Relaxed structures from a DFT study of N on O's site near the interface of Al2SiO5 on GaN(0001)

They can include metastable forms and reference structures, such as a clean host or a free molecule. Learned potentials proposed many of the starting structures, and made any amorphous part.

A periodic cell (Al30Ga75H4N76O75Si15, charge +1), relaxed in HSE06:
275
Lattice="11.4785 0 0 -0.4415 11.47 0 0.5053 -0.5656 23.5528" pbc="T T T"
N 4.971 6.295 0.013
N 3.58 0.927 0.053
N 0.466 1.665 0.078
N 2.698 3.964 0.098
N 8.067 5.554 0.093
N 10.282 7.845 0.08
N 7.241 8.609 0.075
N 0.992 10.139 0.061
N 9.378 10.875 0.095
Ga 8.454 0.727 0.509
Ga 5.377 1.496 0.511
Ga 7.567 3.732 0.563
Ga 4.506 4.515 0.602
Ga 1.421 5.298 0.645
Ga 9.869 6.007 0.638
Ga 3.631 7.539 0.587
Ga 5.852 9.838 0.595
Ga 2.807 10.567 0.632
Ga 2.238 2.196 0.716
Ga 10.679 3.002 0.663
Ga 6.703 6.832 0.668
Ga 0.59 8.329 0.67
Ga -0.337 11.383 0.742
Ga 8.942 9.087 0.75
N 8.459 0.688 2.49
N 5.388 1.443 2.49
N 7.588 3.736 2.527
N 2.281 2.192 2.636
N 10.677 2.976 2.605
N 4.504 4.495 2.565
N 1.42 5.294 2.593
N 9.818 6.036 2.588
N 6.717 6.809 2.609
N 3.607 7.56 2.56
N 0.558 8.33 2.6
N 5.84 9.881 2.551
N 2.748 10.618 2.583
N 8.941 9.102 2.66
N -0.356 11.379 2.657
Ga 6.707 0.19 3.193
Ga 3.636 0.927 3.222
Ga 8.9 2.463 3.195
Ga 5.824 3.223 3.182
Ga 2.742 3.997 3.216
Ga 11.136 4.76 3.232
Ga 8.039 5.518 3.203
Ga 4.938 6.282 3.195
Ga 10.269 7.815 3.247
Ga 7.15 8.595 3.23
Ga 4.072 9.341 3.204
Ga 0.516 1.702 3.276
Ga 1.872 7.057 3.257
Ga 0.991 10.113 3.259
Ga 9.338 10.903 3.251
N 5.818 3.218 5.138
N 4.931 6.28 5.145
N 6.707 0.179 5.155
N 3.618 0.929 5.179
N 0.518 1.696 5.221
N 8.908 2.454 5.151
N 2.731 3.985 5.17
N 11.133 4.746 5.175
N 8.037 5.514 5.155
N 1.853 7.054 5.198
N 10.257 7.828 5.187
N 7.143 8.592 5.176
N 4.058 9.346 5.162
N 0.971 10.118 5.203
N 9.343 10.896 5.197
Ga 11.556 -0.091 5.85
Ga 8.46 0.691 5.838
Ga 5.379 1.446 5.809
Ga 2.293 2.208 5.831
Ga 10.661 2.973 5.823
Ga 7.581 3.724 5.782
Ga 4.498 4.499 5.79
Ga 1.417 5.261 5.817
Ga 9.812 6.032 5.78
Ga 6.694 6.792 5.771
Ga 3.63 7.559 5.81
Ga 0.542 8.337 5.844
Ga 8.915 9.097 5.807
Ga 5.814 9.865 5.809
Ga 2.739 10.614 5.835
N 7.574 3.718 7.73
N 4.487 4.492 7.739
N 9.83 6.036 7.713
N 6.685 6.786 7.713
N 11.541 -0.097 7.816
N 8.456 0.691 7.804
N 5.364 1.44 7.762
N 2.276 2.201 7.8
N 10.65 2.971 7.785
N 1.416 5.258 7.765
N 3.628 7.549 7.752
N 0.55 8.351 7.796
N 8.917 9.092 7.758
N 5.802 9.858 7.764
N 2.725 10.607 7.798
Ga 8.048 5.521 8.278
Ga 7.14 8.566 8.345
Ga 6.68 0.167 8.405
Ga 3.609 0.918 8.419
Ga 0.493 1.697 8.412
Ga 8.884 2.485 8.45
Ga 5.805 3.233 8.392
Ga 2.742 3.996 8.42
Ga 11.128 4.758 8.385
Ga 4.928 6.262 8.401
Ga 1.871 7.045 8.395
Ga 10.254 7.814 8.374
Ga 4.042 9.313 8.435
Ga 9.322 10.865 8.439
Ga 0.967 10.132 8.478
N 8.092 5.547 10.164
N 5.791 3.223 10.331
N 11.14 4.754 10.347
N 1.879 7.039 10.323
N 10.289 7.809 10.316
N 7.136 8.555 10.278
N 6.654 0.162 10.371
N 3.59 0.913 10.385
N 0.46 1.694 10.383
N 2.738 3.997 10.393
N 4.935 6.237 10.361
N 4.028 9.281 10.389
N 9.272 10.864 10.421
N 8.866 2.513 10.458
N 0.95 10.168 10.498
Ga 6.732 6.758 10.808
Ga 5.35 1.46 10.946
Ga 2.249 2.205 10.9
Ga 9.795 6.039 10.885
Ga 0.569 8.31 10.934
Ga 5.807 9.803 10.922
Ga 11.454 -0.069 11.04
Ga 8.39 0.71 10.993
Ga 10.656 3.009 11
Ga 7.526 3.884 10.995
Ga 1.423 5.29 10.964
Ga 8.89 9.01 10.991
Ga 4.525 4.492 11.092
Ga 3.628 7.493 11.113
Ga 2.787 10.592 11.107
H 8.971 8.674 12.493
O 6.937 6.188 12.553
N 7.002 4.619 12.673
O 0.977 8.184 12.737
O 5.92 9.66 12.715
O 2.158 2.089 12.775
O 9.8 5.754 12.774
O 11.017 0.365 12.913
O 8.171 0.824 12.9
O 5.303 1.64 12.853
O 11.041 3.157 12.919
O 1.177 5.427 12.871
O 3.542 7.034 12.876
O 3.316 10.58 12.884
O 4.116 4.136 12.961
Al 0.541 1.771 13.536
Al 11.129 4.837 13.487
Al 3.765 2.291 13.623
Al 8.223 5.571 13.667
Al 6.708 1.229 13.835
Al 2.171 6.596 13.79
Al 9.489 0.089 13.897
O 8.096 9.982 14.105
Si 0.598 8.8 14.164
Si 6.441 9.792 14.174
O 10.536 8.897 14.449
Si 2.858 10.856 14.379
Si 4.351 4.776 14.467
O 1.368 10.182 14.452
O 3.376 0.955 14.727
O 8.101 7.051 14.774
O 6.392 -0.252 14.893
O 8.78 4.473 14.92
Al 8.925 8.617 14.899
O 7.098 2.381 15.018
O 5.566 5.655 14.975
O 2.98 5.482 15.104
O 1.174 7.513 15.065
O 0.686 1.658 15.213
O 4.143 3.258 15.164
O 6.008 8.65 15.203
O 11.233 5.221 15.282
O 9.608 0.68 15.476
Al 6.477 7.011 15.528
O 3.604 10.324 15.811
Si 9.821 4.72 16.044
Al 0.162 6.73 16.425
Si 6.729 2.448 16.545
O 8.773 9.181 16.486
Al 5.644 -0.394 16.594
Al 1.129 0.835 16.599
Al 3.692 2.36 16.728
O 5.38 1.48 16.785
O 10.138 3.325 16.853
Al 2.783 4.977 16.924
O 0.827 10.58 16.888
Al 9.539 1.375 17.003
O 1.776 3.458 16.953
O 9.738 6.092 16.958
O 6.622 3.898 17.179
O 2.744 0.974 17.343
O 1.504 6.134 17.412
O 6.703 6.831 17.357
O 11.229 8.121 17.404
Al 2.706 10.631 17.391
O 7.824 1.639 17.517
O 3.92 6.632 17.639
O 6.596 10.223 17.646
Al 0.256 3.215 17.721
O 4.023 3.862 17.744
Si 8.182 9.721 17.83
O 11.332 1.368 17.895
Si 0.448 9.411 17.966
Al 8.513 6.734 18.198
O 2.08 9.037 18.177
O 4.273 10.795 18.172
O 9.392 -0.296 18.269
Si 5.363 6.925 18.392
Al 2.43 7.293 18.431
Al 5.587 4.072 18.569
O 8.326 8.408 18.806
O 11.302 4.122 19.129
O 5.17 8.338 19.102
O 8.818 5.317 19.246
Al 5.519 10.093 19.179
O 11.27 10.169 19.193
Al 10.786 0.13 19.272
Al 7.544 1.728 19.391
O 5.589 5.652 19.378
O 9.161 2.558 19.462
O 6.188 2.801 19.613
Si 9.764 4.098 19.66
O 7.106 0.056 19.951
O 2.087 6.944 20.035
O 10.693 0.903 20.904
O 5.35 10 21.051
O 1.742 -0.378 21.318
O 7.649 1.976 21.33
O 1.411 2.573 21.33
O 10.13 3.829 21.284
O 2.334 4.725 21.324
O 9.394 7.31 21.311
O 8.037 9.845 21.348
O 4.598 2.583 21.41
O 6.343 7.521 21.394
O 2.924 9.017 21.39
Al 9.434 2.149 21.535
Si 6.217 2.923 21.524
O 6.625 4.478 21.472
O 0.303 6.035 21.484
Si 2.427 6.356 21.494
O 4.072 6.674 21.455
O 0.236 8.647 21.472
Si 6.746 10.781 21.485
Al 0.468 4.24 21.619
Al 5.682 5.909 21.611
Al 4.606 8.452 21.625
Al 7.934 8.137 21.737
Al 0.835 0.991 21.78
Al 3.05 3.2 21.809
Si 1.52 9.589 21.844
Si 10.879 7.317 21.881
H 4.027 0.362 22.588
H 8.542 5.01 22.628
H 9.892 10.228 22.631
N 7.168 -0.346 23.252
N 9.46 1.935 23.429
N 6.31 2.694 23.418
N 2.331 6.527 23.37
N 11.688 4.174 23.537
N 4.625 8.745 23.539

A periodic cell (Al30Ga75H4N76O75Si15, net moment 1 μB), relaxed in HSE06:
275
Lattice="11.4785 0 0 -0.4415 11.47 0 0.5053 -0.5656 23.5528" pbc="T T T"
N 3.585 0.927 0.041
N 0.468 1.665 0.071
N 2.695 3.965 0.101
N 8.073 5.553 0.087
N 10.282 7.848 0.077
N 7.235 8.603 0.058
N 0.993 10.138 0.054
N 9.379 10.872 0.086
Ga 8.457 0.727 0.5
Ga 5.383 1.495 0.501
Ga 3.635 7.537 0.544
Ga 7.572 3.732 0.552
Ga 4.507 4.516 0.589
Ga 1.419 5.3 0.639
Ga 9.872 6.007 0.623
Ga 6.692 6.824 0.634
Ga 5.847 9.833 0.569
Ga 2.816 10.558 0.602
Ga 2.242 2.194 0.699
Ga 10.684 3.005 0.653
Ga 0.586 8.333 0.666
Ga 8.934 9.083 0.731
Ga -0.335 11.381 0.725
N 8.468 0.69 2.483
N 5.395 1.446 2.482
N 7.596 3.74 2.52
N 3.614 7.563 2.539
N 5.845 9.882 2.533
N 2.29 2.193 2.622
N 10.687 2.98 2.597
N 4.509 4.499 2.559
N 1.426 5.297 2.589
N 9.824 6.04 2.578
N 6.72 6.81 2.589
N 0.56 8.334 2.597
N 8.944 9.101 2.645
N 2.756 10.619 2.562
N -0.348 11.379 2.641
Ga 6.713 0.188 3.171
Ga 3.643 0.926 3.201
Ga 8.908 2.468 3.176
Ga 5.831 3.229 3.165
Ga 2.749 3.998 3.199
Ga 11.141 4.768 3.217
Ga 8.043 5.525 3.185
Ga 4.943 6.289 3.175
Ga 1.883 7.064 3.238
Ga 10.272 7.818 3.236
Ga 7.153 8.594 3.208
Ga 4.078 9.341 3.181
Ga 1.002 10.117 3.241
Ga 9.348 10.899 3.228
Ga 0.526 1.702 3.254
N 6.717 0.184 5.132
N 8.921 2.464 5.132
N 5.83 3.231 5.124
N 8.045 5.526 5.142
N 4.943 6.292 5.133
N 4.069 9.352 5.145
N 3.629 0.932 5.159
N 0.536 1.696 5.198
N 2.74 3.99 5.156
N 11.142 4.76 5.161
N 1.867 7.064 5.183
N 10.266 7.831 5.18
N 7.154 8.596 5.159
N 0.986 10.123 5.188
N 9.362 10.893 5.173
Ga 11.571 -0.089 5.83
Ga 8.479 0.691 5.793
Ga 5.39 1.456 5.778
Ga 2.309 2.21 5.811
Ga 10.685 2.979 5.786
Ga 7.595 3.738 5.764
Ga 4.507 4.511 5.77
Ga 1.429 5.272 5.795
Ga 9.816 6.038 5.774
Ga 6.704 6.802 5.764
Ga 3.641 7.569 5.797
Ga 0.553 8.343 5.828
Ga 8.922 9.101 5.794
Ga 5.826 9.869 5.789
Ga 2.753 10.62 5.821
N 8.489 0.688 7.742
N 5.377 1.462 7.726
N 10.693 2.979 7.735
N 7.596 3.734 7.716
N 4.497 4.513 7.722
N 1.431 5.276 7.742
N 9.829 6.041 7.714
N 6.697 6.801 7.712
N 3.64 7.565 7.742
N 8.925 9.096 7.747
N 5.82 9.871 7.743
N 11.562 -0.094 7.794
N 2.3 2.205 7.78
N 0.563 8.359 7.78
N 2.742 10.616 7.785
Ga 6.71 0.198 8.346
Ga 8.047 5.539 8.296
Ga 3.635 0.924 8.407
Ga 0.518 1.698 8.39
Ga 8.932 2.475 8.366
Ga 5.815 3.249 8.355
Ga 2.747 4.006 8.389
Ga 11.146 4.762 8.354
Ga 4.94 6.282 8.396
Ga 1.884 7.059 8.387
Ga 10.269 7.825 8.359
Ga 7.149 8.581 8.355
Ga 4.064 9.329 8.426
Ga 9.343 10.87 8.421
Ga 0.985 10.139 8.471
N 8.07 5.554 10.213
N 6.702 0.229 10.273
N 8.952 2.486 10.323
N 5.801 3.264 10.299
N 11.159 4.758 10.305
N 1.889 7.054 10.32
N 10.301 7.815 10.295
N 7.136 8.569 10.294
N 3.629 0.916 10.377
N 0.498 1.693 10.355
N 2.73 4.006 10.359
N 4.934 6.258 10.356
N 4.062 9.299 10.38
N 9.302 10.862 10.399
N 0.971 10.172 10.486
Ga 7.599 3.791 10.84
Ga 9.82 6.042 10.846
Ga 5.392 1.471 10.933
Ga 2.279 2.205 10.883
Ga 6.716 6.775 10.879
Ga 0.574 8.322 10.94
Ga 5.838 9.882 10.893
Ga 11.478 -0.061 11.043
Ga 8.433 0.719 10.959
Ga 10.697 3.009 10.968
Ga 4.489 4.505 11.033
Ga 1.422 5.302 10.958
Ga 8.903 9.021 10.991
Ga 3.632 7.519 11.107
Ga 2.808 10.593 11.111
H 9.019 8.678 12.48
O 6.005 10.315 12.611
O 2.212 2.095 12.746
N 7.547 3.836 12.72
O 9.805 5.707 12.7
O 6.842 6.434 12.673
O 0.951 8.181 12.749
O 8.33 1.066 12.836
O 5.41 1.784 12.806
O 11.073 0.382 12.9
O 11.087 3.167 12.881
O 4.16 4.154 12.913
O 1.179 5.449 12.861
O 3.558 7.07 12.885
O 3.284 10.459 12.883
Al 7.054 2.181 13.45
Al 0.595 1.786 13.517
Al 11.128 4.84 13.495
Al 8.213 5.485 13.529
Al 3.833 2.234 13.606
Al 2.152 6.643 13.787
Al 9.498 0.18 13.888
O 8.134 10.087 14.019
Si 6.449 10.067 14.098
Si 0.549 8.809 14.18
Al 6.335 7.047 14.276
Si 4.277 4.756 14.443
O 1.327 10.191 14.449
Si 2.856 10.799 14.38
O 10.492 8.864 14.475
O 8.113 7.044 14.626
O 5.937 8.649 14.644
O 3.421 0.898 14.657
O 5.555 5.598 14.833
O 8.818 4.495 14.865
Al 8.835 8.636 14.857
O 7.138 2.371 15.116
O 4.092 3.245 15.133
O 2.954 5.503 15.099
O 1.164 7.534 15.072
O 6.471 -0.283 15.151
O 0.768 1.726 15.19
O 11.226 5.251 15.277
O 9.719 0.745 15.468
O 3.554 10.288 15.835
Si 9.8 4.761 16.04
Al 0.121 6.761 16.435
O 8.63 9.237 16.425
Al 5.617 -0.376 16.645
Al 1.084 0.84 16.574
Si 6.688 2.43 16.604
O 5.319 1.516 16.849
Al 3.646 2.402 16.751
O 10.12 3.374 16.866
O 0.787 10.595 16.886
Al 9.499 1.346 17.017
O 1.777 3.511 16.975
Al 2.786 5.042 16.968
O 9.716 6.117 16.962
O 6.609 3.883 17.239
O 2.705 0.99 17.31
O 1.481 6.189 17.423
O 11.182 8.163 17.389
Al 2.667 10.645 17.388
O 7.792 1.609 17.558
Al 0.243 3.24 17.707
O 4.015 3.885 17.748
O 3.904 6.608 17.7
O 6.723 6.769 17.756
Si 8.157 9.7 17.838
O 6.547 10.136 17.769
O 11.315 1.389 17.882
Si 0.412 9.431 17.97
O 9.382 -0.284 18.237
Al 8.446 6.731 18.234
O 2.041 9.059 18.19
O 4.224 10.798 18.206
Si 5.329 6.893 18.534
Al 2.43 7.328 18.456
Al 5.561 4.08 18.608
O 8.457 8.441 18.821
O 11.328 4.095 19.166
Al 5.449 10.056 19.217
O 11.261 10.199 19.206
Al 10.765 0.15 19.256
O 8.85 5.311 19.276
O 4.976 8.301 19.275
Al 7.544 1.731 19.412
O 9.171 2.546 19.476
O 5.377 5.582 19.562
O 6.198 2.815 19.655
Si 9.778 4.089 19.669
O 7.101 0.079 19.985
O 2.074 6.961 20.056
O 10.693 0.902 20.906
O 5.35 10.017 21.08
O 1.744 -0.373 21.319
O 1.422 2.57 21.328
O 10.138 3.82 21.298
O 2.325 4.728 21.326
O 9.393 7.301 21.32
O 7.665 1.984 21.355
O 4.609 2.623 21.428
O 6.349 7.491 21.363
O 2.924 9.04 21.38
O 8.034 9.84 21.357
Al 9.441 2.148 21.535
Si 6.24 2.938 21.525
O 6.69 4.481 21.513
Al 5.66 5.873 21.522
O 0.303 6.035 21.491
Si 2.408 6.358 21.506
O 4.045 6.681 21.517
Al 4.605 8.435 21.546
O 0.232 8.65 21.47
Si 6.753 10.79 21.487
Al 0.469 4.235 21.596
Al 7.928 8.127 21.714
Al 0.834 0.993 21.769
Al 3.051 3.21 21.81
Si 1.519 9.592 21.833
Si 10.877 7.318 21.876
H 4.037 0.363 22.575
H 8.539 5.001 22.622
H 9.889 10.227 22.622
N 7.176 -0.344 23.258
N 9.467 1.934 23.433
N 6.314 2.691 23.427
N 2.314 6.525 23.382
N 11.691 4.173 23.53
N 5.471 5.717 23.543
N 4.628 8.741 23.507

A periodic cell (Al30Ga75H4N76O75Si15, charge -1), relaxed in HSE06:
275
Lattice="11.4785 0 0 -0.4415 11.47 0 0.5053 -0.5656 23.5528" pbc="T T T"
N 3.57 0.925 0.036
N 7.219 8.6 0.048
N 0.452 1.666 0.072
N 2.676 3.966 0.087
N 8.052 5.551 0.089
N 10.271 7.845 0.074
N 0.982 10.138 0.05
N 9.365 10.87 0.083
Ga 8.441 0.72 0.509
Ga 5.366 1.49 0.506
Ga 3.618 7.534 0.536
Ga 10.666 3.012 0.641
Ga 7.549 3.732 0.556
Ga 4.485 4.515 0.59
Ga 1.393 5.296 0.622
Ga 9.86 5.998 0.607
Ga 6.675 6.823 0.631
Ga 5.831 9.828 0.564
Ga 2.805 10.555 0.596
Ga 2.228 2.196 0.694
Ga 0.574 8.331 0.662
Ga 8.919 9.079 0.723
Ga -0.348 11.38 0.723
N 8.452 0.69 2.482
N 5.379 1.447 2.481
N 7.577 3.742 2.517
N 3.599 7.566 2.529
N 5.828 9.884 2.525
N 2.276 2.197 2.613
N 10.671 2.985 2.585
N 4.49 4.502 2.553
N 1.409 5.299 2.573
N 9.809 6.042 2.563
N 6.702 6.814 2.582
N 0.548 8.338 2.589
N 8.929 9.104 2.635
N 2.743 10.622 2.555
N -0.362 11.383 2.635
Ga 6.696 0.189 3.172
Ga 3.626 0.93 3.201
Ga 0.511 1.708 3.248
Ga 8.893 2.472 3.172
Ga 5.813 3.232 3.166
Ga 2.73 4.003 3.196
Ga 11.126 4.771 3.21
Ga 8.028 5.53 3.177
Ga 4.925 6.293 3.174
Ga 1.869 7.064 3.231
Ga 10.258 7.819 3.226
Ga 7.137 8.598 3.203
Ga 4.063 9.342 3.179
Ga 0.989 10.121 3.237
Ga 9.333 10.903 3.224
N 6.701 0.19 5.125
N 8.906 2.471 5.12
N 5.812 3.238 5.117
N 2.724 3.998 5.147
N 11.128 4.767 5.148
N 8.029 5.534 5.126
N 4.926 6.299 5.126
N 7.137 8.606 5.147
N 4.054 9.358 5.138
N 3.613 0.941 5.153
N 0.523 1.708 5.187
N 1.854 7.069 5.171
N 10.252 7.84 5.165
N 0.974 10.133 5.178
N 9.347 10.905 5.162
Ga 11.557 -0.076 5.824
Ga 8.462 0.701 5.793
Ga 5.376 1.462 5.78
Ga 2.294 2.221 5.816
Ga 10.668 2.987 5.785
Ga 7.579 3.745 5.758
Ga 4.49 4.519 5.773
Ga 1.414 5.279 5.793
Ga 9.8 6.044 5.763
Ga 6.689 6.81 5.758
Ga 3.625 7.577 5.801
Ga 0.542 8.351 5.818
Ga 8.907 9.113 5.781
Ga 5.811 9.877 5.791
Ga 2.741 10.63 5.821
N 8.47 0.703 7.733
N 5.367 1.468 7.718
N 10.675 2.991 7.724
N 7.579 3.745 7.696
N 4.479 4.525 7.717
N 1.417 5.286 7.731
N 9.814 6.051 7.693
N 6.682 6.816 7.697
N 3.623 7.577 7.743
N 8.912 9.118 7.721
N 5.804 9.883 7.738
N 11.551 -0.073 7.779
N 2.288 2.223 7.78
N 0.556 8.374 7.762
N 2.736 10.632 7.778
Ga 8.029 5.545 8.289
Ga 10.252 7.842 8.326
Ga 7.141 8.597 8.347
Ga 6.697 0.207 8.359
Ga 3.627 0.942 8.413
Ga 0.502 1.72 8.397
Ga 8.911 2.494 8.379
Ga 5.804 3.259 8.357
Ga 2.731 4.026 8.409
Ga 11.132 4.773 8.351
Ga 4.93 6.292 8.396
Ga 1.865 7.064 8.391
Ga 4.051 9.341 8.434
Ga 9.331 10.892 8.412
Ga 0.974 10.16 8.455
N 8.05 5.577 10.186
N 10.284 7.844 10.241
N 6.692 0.23 10.286
N 8.927 2.507 10.314
N 5.78 3.269 10.275
N 11.142 4.773 10.286
N 4.924 6.272 10.348
N 1.859 7.061 10.32
N 7.14 8.598 10.274
N 3.626 0.938 10.375
N 0.486 1.725 10.355
N 2.709 4.036 10.378
N 4.05 9.311 10.39
N 9.299 10.893 10.376
N 0.965 10.206 10.451
Ga 9.804 6.071 10.802
Ga 5.398 1.495 10.948
Ga 2.271 2.227 10.888
Ga 7.567 3.835 10.928
Ga 6.712 6.802 10.867
Ga 0.544 8.355 10.896
Ga 5.837 9.887 10.907
Ga 11.471 -0.033 11.03
Ga 8.428 0.747 10.961
Ga 10.661 3.038 10.986
Ga 4.498 4.511 11.036
Ga 1.375 5.316 11.012
Ga 8.907 9.049 10.97
Ga 3.608 7.519 11.093
Ga 2.795 10.619 11.103
H 9.144 8.781 12.46
O 9.813 5.845 12.629
O 6.028 10.2 12.647
N 7.505 3.919 12.734
O 6.893 6.612 12.653
O 0.902 8.321 12.685
O 8.33 1.028 12.839
O 5.455 1.781 12.816
O 2.239 2.07 12.752
O 11.09 0.39 12.897
O 11.109 3.197 12.868
O 4.127 4.16 12.91
O 1.082 5.474 12.913
O 3.526 7.041 12.86
O 3.282 10.563 12.886
Al 7.148 2.318 13.419
Al 8.229 5.449 13.427
Al 0.6 1.818 13.512
Al 3.881 2.245 13.575
Al 10.954 4.866 13.584
Al 2.189 6.549 13.81
Al 9.51 0.16 13.866
O 8.206 10.026 14.04
Si 6.518 10.023 14.128
Si 0.611 8.859 14.15
Al 6.397 7.054 14.282
Si 4.327 4.749 14.435
Si 2.865 10.863 14.391
O 1.33 10.27 14.466
O 9.278 4.509 14.643
O 10.588 8.726 14.612
O 3.475 0.96 14.721
O 8.156 6.963 14.652
O 5.569 5.631 14.822
O 6.007 8.634 14.753
Al 8.894 8.552 14.893
O 1.383 7.645 15.02
O 7.304 2.378 15.121
O 4.212 3.234 15.111
O 2.972 5.436 15.114
O 6.558 -0.306 15.169
O 0.799 1.759 15.186
O 11.321 5.477 15.379
O 9.78 0.671 15.465
O 3.579 10.317 15.83
Si 9.88 4.899 16.066
Al 0.343 6.92 16.334
O 8.639 9.189 16.449
Al 1.129 0.961 16.617
Si 6.803 2.41 16.588
Al 5.23 11.039 16.633
Al 3.828 2.311 16.65
O 5.442 1.469 16.823
O 0.817 10.688 16.935
Al 9.504 1.112 17.042
O 10.135 3.559 16.952
Al 2.754 4.988 16.982
O 9.483 6.165 16.959
O 1.66 3.567 17.077
O 6.654 3.847 17.249
O 2.772 1.043 17.318
O 11.234 8.202 17.348
O 1.539 6.248 17.425
Al 2.693 10.687 17.383
O 7.863 1.578 17.584
O 4.03 3.824 17.677
O 3.916 6.588 17.72
Al 11.639 3.308 17.822
O 6.68 6.767 17.79
O 6.556 10.085 17.786
O 11.264 1.404 17.914
Si 8.154 9.624 17.861
Si 0.447 9.469 17.961
O 2.073 9.09 18.178
O 4.254 10.8 18.199
O 9.404 -0.358 18.255
Al 8.386 6.695 18.259
Al 2.475 7.359 18.471
Al 5.553 4.05 18.581
Si 5.303 6.872 18.572
O 8.432 8.399 18.874
Al 5.449 10.043 19.227
O 11.275 10.182 19.22
Al 10.775 0.127 19.289
O 8.801 5.317 19.35
O 4.93 8.287 19.314
Al 7.529 1.719 19.426
O 11.31 4.088 19.359
O 9.137 2.551 19.555
O 6.176 2.792 19.649
O 5.348 5.537 19.573
Si 9.711 4.099 19.757
O 7.107 0.056 19.973
O 2.065 6.986 20.06
O 10.67 0.891 20.924
O 5.35 10.011 21.084
O 1.725 -0.37 21.318
O 1.404 2.558 21.311
O 2.31 4.721 21.292
O 9.387 7.299 21.326
O 6.342 7.468 21.349
O 7.615 1.937 21.377
O 4.582 2.599 21.426
O 10.048 3.833 21.384
O 2.919 9.063 21.374
O 8.029 9.837 21.364
Si 6.208 2.916 21.535
Al 0.431 4.227 21.512
O 6.669 4.455 21.517
Al 5.642 5.853 21.525
O 0.301 6.041 21.485
Si 2.385 6.349 21.499
O 4.028 6.671 21.514
Al 4.59 8.426 21.528
O 0.223 8.653 21.471
Si 6.749 10.79 21.491
Al 9.398 2.139 21.552
Al 7.916 8.118 21.703
Al 0.816 0.993 21.778
Al 3.026 3.206 21.798
Si 1.509 9.596 21.831
Si 10.871 7.32 21.876
H 4.026 0.364 22.571
H 8.522 4.99 22.625
H 9.87 10.228 22.62
N 7.162 -0.35 23.261
N 9.441 1.924 23.443
N 6.288 2.686 23.433
N 2.298 6.522 23.372
N 11.677 4.17 23.497
N 5.455 5.712 23.537
N 4.614 8.736 23.495
